Compound	Space group	Functional	Result	experimental value
Pd6AlBBi	P-6	PET-OMat-S (machine-learned potential)	single-crystal elastic constant C44 48.44 GPa; Poisson's ratio (Hill) 0.396; polycrystalline longitudinal sound velocity 4.053 km s⁻¹; polycrystalline shear wave velocity 1.680 km s⁻¹; Θ_D (elastic) 227.7 K	-
TiGe3C4	P3m1, No. 156	PET-OMat-S (machine-learned potential)	single-crystal elastic constant C44 66.38 GPa	-
PbCd3Se4	R3m	SevenNet-0 (machine-learned potential)	single-crystal elastic constant C44 5.72 GPa; Poisson's ratio (Hill) 0.394; polycrystalline longitudinal sound velocity 3.002 km s⁻¹; polycrystalline shear wave velocity 1.257 km s⁻¹; Θ_D (elastic) 133.2 K	-
Ir2TlPb2	P-3m1	PET-OMat-S (machine-learned potential)	single-crystal elastic constant C44 30.42 GPa	-
dipotassium hexafluorostannate	P-3m1, No. 164	CHGNet 0.3.0 (machine-learned potential)	single-crystal elastic constant C44 2.35 GPa; Poisson's ratio (Hill) 0.368; polycrystalline longitudinal sound velocity 2.837 km s⁻¹; polycrystalline shear wave velocity 1.298 km s⁻¹; Θ_D (elastic) 170.0 K	-
Co-Pt-Ni compound CoPt2Ni	R-3m, No. 166	PET-OMat-S (machine-learned potential)	single-crystal elastic constant C44 77.88 GPa; Poisson's ratio (Hill) 0.300; polycrystalline longitudinal sound velocity 4.584 km s⁻¹; polycrystalline shear wave velocity 2.449 km s⁻¹; Θ_D (elastic) 341.9 K	-
CdHgZnSe3 (cadmium mercury zinc selenide)	P3m1, No. 156	Stillinger-Weber (force field)	single-crystal elastic constant C44 21.21 GPa; Poisson's ratio (Hill) 0.306; polycrystalline longitudinal sound velocity 3.738 km s⁻¹; polycrystalline shear wave velocity 1.975 km s⁻¹; Θ_D (elastic) 221.8 K	-
InGaAl2Se6 (indium gallium aluminum selenide)	R3, No. 146	MACE-MPA-0+D3(BJ) (machine-learned potential)	single-crystal elastic constant C44 17.28 GPa; Poisson's ratio (Hill) 0.359; polycrystalline longitudinal sound velocity 4.322 km s⁻¹; polycrystalline shear wave velocity 2.025 km s⁻¹; Θ_D (elastic) 243.2 K	-
wolfram	-	r²SCAN+rVV10	single-crystal elastic constant C44 155.6 GPa; Poisson's ratio (Hill) 0.286; polycrystalline longitudinal sound velocity 5.309 km s⁻¹; polycrystalline shear wave velocity 2.908 km s⁻¹; Θ_D (elastic) 383.9 K	C44 = 160.7 GPa (single crystal, 300 K, adiabatic), Poisson's ratio = 0.28 (bcc), longitudinal speed of sound = 5221 m/s (293 K, annealed), transverse speed of sound = 2887 m/s (293 K), Debye temperature = 310 K (3-layer polytype, calorimetric, Debye curve fitted where Cm = half of 3R)
Zr2PtNiSn2	R3m	MACE-MPA-0 (machine-learned potential)	single-crystal elastic constant C44 58.53 GPa	-
Ba2BiNbO6 (barium bismuth niobium oxide)	P4/mmm, No. 123	MACE-MPA-0 (machine-learned potential)	single-crystal elastic constant C44 30.87 GPa	-
Co-Pd-Ni compound Co2PdNi3	P3m1, No. 156	PET-OMat-S (machine-learned potential)	single-crystal elastic constant C44 75.41 GPa; Poisson's ratio (Hill) 0.293; polycrystalline longitudinal sound velocity 5.674 km s⁻¹; polycrystalline shear wave velocity 3.071 km s⁻¹; Θ_D (elastic) 449.6 K	-